Simulation summary

According to PBEsol on r²SCAN+rVV10 geometries, a substrate-free film of 6 cation layers cut parallel to (10-10) from a wurtzite-type GaN crystal (P63mc) (bare 2×1 supercell of 33 Å² with 1 Al substituting for Ga, dopants in the surface cation layer) (remark: not checked against measurements) has a solution energy (taking up wurtzite AlN and giving off wurtzite GaN) of -0.038 eV per Al and a change in the vacuum level difference across the slab relative to the undoped slab (surface closer to the dopants minus surface farther away) of -0.09 eV.

At the HSE level, interstitial C near the interface between nitrided SiO2 and the polar faces of 4H-SiC (1.8 Å into the amorphous SiO2 from interface 1, the Si face, (0001), of 4H-SiC against nitrided SiO2, bonded to 1 C + 1 H at charge +2, bonded to 1 C + 2 Si at charge -2) (remark: one site in one model; its rebonding leaves an atom further out short of a bond; the defect moves or rebonds away from this site; not converged with the cell's size; this method missed its lab check; includes rebonding) shows a mass-weighted atomic displacement on charge capture or emission, ΔQ (+2/0) of 16.1 amu^½ Å.

According to rev-vdW-DF2//r²SCAN+rVV10, the reaction O-Zr(NEtMe)3* + O3 → O-Zr(NEtMe)2(NMeCHMe-OOOH)* (oxidant's insertion; following O-H* + Zr(NEtMe)4 → O-Zr(NEtMe)3* + HNEtMe; the grafted Zr is bonded to one O and one OH of the surface) on α-cristobalite SiO2(101) with 4.9 single silanols per nm² (1.63 nm² cell) (remark: not checked against measurements; a higher saddle may lie on the way; a spin crossing wasn't calculated; an electron probably moves on adsorption; its electronic state is in doubt; one determinant describes ozone poorly; the surface has already gained unpaired spins) has an activation barrier relative to the adsorbed state of 0.30 eV.

At the r²SCAN level, nitrogen vacancy near the Si3N4/Si(001) interface (0.5 Å into the Si from interface 2, total charge +1, reaction: among the atoms of the N vacancy + H2, a step that breaks Si-Si and H-H and forms Si-H, Si-H and Si-H) (remark: one path at one site in one model; a more direct path may be much lower; not checked against measurements) shows an energy barrier from the initial state to the transition state of 0.40 eV and a reverse barrier of 1.46 eV.

At the rev-vdW-DF2 level, MoO2(acetylacetonate)2 adsorbed on Mo(110) with an O precoverage of 4.6 nm⁻² (1.75 nm² cell, acac: acetylacetonate) (remark: this method missed its lab check on clean surfaces; an adsorbed state may be short-lived) shows an adsorption energy relative to that on the clean surface (positive = destabilized) of 0.48 eV.

According to ωB97M-V//r²SCAN+rVV10, the reaction Sn(DME)* + 4 F* → Sn vacancy + SnF4(DME)(g) (DME = 1,2-dimethoxyethane) at a top Sn atom (originally bonded to 6 F) on SnF4(001) (A = 1.65 nm² per surface cell) (remark: not checked against measurements) has a desorption energy of the etching product of 4.00 eV.

According to r²SCAN, ZnTe (space group No. 216) (fully relaxed (111)[11-2] shear deformation) has an interatomic distance of the most elongated Zn-Te neighbor pair at 38.5% applied shear strain of 2.748 Å, an interatomic distance of the most elongated Zn-Te neighbor pair at 42% applied shear strain of 2.761 Å, an interatomic distance of the most elongated Zn-Te neighbor pair at 45.5% applied shear strain of 2.777 Å, an interatomic distance of the most elongated Zn-Te neighbor pair at 49% applied shear strain of 2.795 Å, an interatomic distance of the most elongated Zn-Te neighbor pair at 52.5% applied shear strain of 2.819 Å and an interatomic distance of the most elongated Zn-Te neighbor pair at 56% applied shear strain of 2.853 Å.

At the r²SCAN+rVV10//rev-vdW-DF2 level, MoF4 adsorbed on the Si-terminated Mo3Si(110) surface precovered with 17.7 Si atoms/nm² (lateral cell area: 1.35 nm²) (remark: the same calculation in rev-vdW-DF2 missed its lab check on clean surfaces; the surface itself rearranges; the search may have missed a lower arrangement of the layer) shows an E_ads (negative if bound) of -2.02 eV.

At the r²SCAN level, a Ga atom (with a share of the trapped electrons; neighbours O at 1.89, 1.95 and 1.96 Å; nearest metal Ga at 2.49 Å; 2.61 Å from the defect) at interstitial H (charge -1; as a hydroxyl; nearest metals Zn at 2.3 Å, Ga at 2.6 Å, In at 2.7 Å, In at 2.7 Å and In at 2.8 Å) in amorphous In-Ga-Zn oxide (In:Ga:Zn = 1:2:1) (remark: a learned potential made the glass; metals trap two of the electrons, and in HSE06 such forms are almost never as stable as charge +1; includes a lasting rearrangement of the glass) shows a change in s-orbital occupation in the atomic sphere relative to the same atom in the defect-free structure of 0.13.

According to DD-r²SCAN, a complex of Mg substituting for Ga and Li substituting for Ga in GaN (spin magnetic moments of 1 and 2 μB in charge states 0 and -1, respectively, metastable in charge state 0) (remark: may be a broken-symmetry spin state; such values missed their lab check) has a vertical optical emission energy, conduction band to defect, charge 0 before capture of 2.31 eV and a vertical optical transition energy for hole ionization at q = 0 of 1.38 eV.

According to r²SCAN on r²SCAN+rVV10 geometries, a C atom (in C5O5W; bonded to O and W, and to 2 Ru of the surface) of the adsorbed product of the step W(CO)6 → W(CO)5* + CO* on clean (0001) surface of ruthenium (surface coverage 0.99 nm⁻²) (remark: the product may have lower forms) has a net Bader charge of the carbon atom in the ground state of 0.45 e, a Bader charge of C with the core hole (hole charge included) of -0.22 e and an adsorbate Bader electron gain in the core-hole state (overstates charge transfer) of 1.07.

According to r²SCAN + one-dimensional multiphonon theory with HSE06 coupling, C substituting for O in ZnO (M_tot = 0 μ_B at q = +4, M_tot = 1 μ_B at q = +3) (remark: the same atoms are lower as another defect; one charge is never the lowest (negative U); an unsure charge correction; from an extrapolated curve; near or past the s-wave limit, so it only shows fast capture; such values missed their lab check badly, and real capture can be far faster) has a direct nonradiative multiphonon electron capture cross section at T = 300 K, initial charge state +4 of 1.4e-11 cm².

At the HISS level, near-interfacial O_i defect in a SiO2/Si3N4 stack (within amorphous Si3N4, 1.5 Å off interface 2, attached to 3 Si in charge state q = +2, to 2 Si in charge state q = -2) (remark: one site in one model; includes a wider rearrangement of the stack; the defect moves or rebonds away from this site; the same calculation in HSE06 missed its lab check) shows a disproportionation energy U_eff for 2 D^q → D^(q+1) + D^(q−1), q = +1 of 0.60 eV.

According to PBEsol on HSE06 geometries, C on O's site next to Si on Al's site in α-Al2O3 (space group R-3c) (charge +2, spin 1/2, about C1 symmetry, nucleus: Si with 5 O at 1.78 to 1.92 Å and 1 C at 1.87 Å, part of the defect, 1.87 Å from the atom with the most spin) (remark: the isotropic part lacks core polarization) has a Si-29 contact hyperfine constant of 36.4 MHz and an A_dip(²⁹Si) (A∥ = A_iso + 2A_dip) of 0.47 MHz.

At the HSE06 on r²SCAN geometries level, a Zn atom (bonded to 3 O and 1 H; to 4 O without the defect; 1.72 Å from the defect) at an O vacancy holding one H (charge +1; as H on metal; the missing O was bonded to 1 Ga and 3 Zn; nearest metals Zn at 1.8 Å, Zn at 1.8 Å, Zn at 2.2 Å, Ga at 2.7 Å and Zn at 3.3 Å) in amorphous In-Ga-Zn oxide (In:Ga:Zn = 1:1:2) (remark: such values missed their lab check; a learned potential made the glass) shows a ⁶⁷Zn C_Q of 25.4 MHz.

According to ωB97M-V/C-PCM//B3LYP-D4, Si–H oxidation in Si(SiH3)(SnH3)(OH)–H (SiGeSn cluster model) by H2O2(aq) (3 extra explicit waters, c(etchant) = 1 mol/L, oxidation in one step) (remark: this method missed its lab check; the change with temperature is unreliable; a lower path may exist) has a log10 of the per-bond transition state theory rate in s⁻¹ at 80 °C in 1 M etchant of -9.5.

At the RPBE//r²SCAN+rVV10 level, the reaction Al* + F* + iPrOH(g) → Al(OiPr)* + HF(g) at a top Al atom (originally bonded to 6 F) on α-AlF3(01-12), six-coordinated site (A = 1.92 nm² per surface cell) (remark: not checked against measurements) shows a ΔE_uptake of the ligand of 0.77 eV.

According to HSE, Mg on Al's site near the interface of amorphous Al2O3 on amorphous InGaZnO4 (0.5 Å into the amorphous Al2O3 from interface 2, at a site bonded to 4 O) (remark: one site in one model) has a total spin magnetization in charge state +1 of 0.00 μB, a nearest-neighbour distance of the Mg atom (Mg–O), q = +1 of 1.842 Å and an IAO partial charge on Mg (charge state +1) of 1.69 e.

At the r²SCAN+rVV10 level, a C atom (in C12H10Co2O6; bonded to O and Co, and to N of the surface; one of 2 alike) of reacted dicobalt hexacarbonyl tert-butylacetylene (rearranged) on clean AlN(10-10) (surface coverage 0.59 nm⁻²) (remark: other products may be lower) shows an internuclear distance of the carbon-oxygen bond of 1.28 Å, an internuclear distance of the carbon-cobalt bond of 1.98 Å, an interatomic distance of the C-N bond (adsorbate to substrate) of 1.39 Å and a perpendicular height above the outermost heavy atom of the adsorbate-free substrate of 1.3 Å.

At the DFT-LDA level, an SnS-type monolayer of PbSnSeTe (Sn and Te above, Pb and Se below) (in a form with no polar shift, on its own relaxed lattice) (remark: not checked against measurements; it has no polar well) shows a total-energy difference E − E(polar) of 0.00 meV per 4-atom cell.

According to r²SCAN, the (311) surface of MgAl2O4 (space group No. 227) (spinel structure, 14.6 Å slab, relaxed in the 1×1 cell, a cut that shares one atomic plane's atoms between the two sides, with O outermost on both sides) (remark: may depend on the slab's thickness; may be a surface state) has an ionization potential, lower of its 2 distinct values of 2.78 eV and a depth of the highest occupied level below the vacuum level, larger of 2 distinct values of 6.70 eV.

At the r²SCAN level, a Zn atom (with a share of the trapped electrons; neighbours O at 1.98, 2.01 and 2.08 Å; nearest metal In at 2.68 Å; 1.86 Å from the defect) at an O vacancy holding one H (charge -1; as H on metal; the missing O was bonded to 1 In and 3 Zn; nearest metals Zn at 1.9 Å, Zn at 2.0 Å, Zn at 2.1 Å, In at 2.2 Å and Zn at 3.1 Å) in amorphous indium-zinc oxide (1:3 In:Zn) (remark: such values missed their lab check; a learned potential made the glass; it may ionize in a larger cell; metals trap two of the electrons, and in HSE06 such forms are almost never as stable as charge +1; the sign means little, as η is near 1) shows a ⁶⁷Zn C_Q of -16.5 MHz and an asymmetry parameter η of the electric field gradient tensor of 0.99.

According to r²SCAN with half a core hole, an O atom (neighbours In at 2.01 Å (which has 5 O), In at 2.11 Å (5 O), In at 2.19 Å (5 O); 2.63 Å from the defect) at an O vacancy (charge +2; the missing O was bonded to 3 In and 1 Ga; nearest metals In at 2.3 Å, In at 2.4 Å, Ga at 2.4 Å, In at 2.5 Å and Ga at 3.7 Å) in amorphous In-Ga-Zn oxide (In:Ga:Zn = 3:2:1) (remark: such values missed their lab check; a learned potential made the glass) has a defect-induced shift of the same atom's O K-edge onset of -1.36 eV and a defect-induced shift of the same atom's O K-edge absorption centroid of -0.32 eV.

At the r²SCAN+rVV10 level, a single Mg adatom on Rh(100) (remark: the program warned about an electronic state) shows a shortest adatom–Rh bond length at the global-minimum site of 2.64 Å, a height above the topmost atom of the clean surface at the most stable adsorption site of 1.83 Å, a Bader charge q in the most favorable site of 1.36 e and an unsigned Hirshfeld spin moment of the adatom in its ground-state adsorption site of 0.00 μB.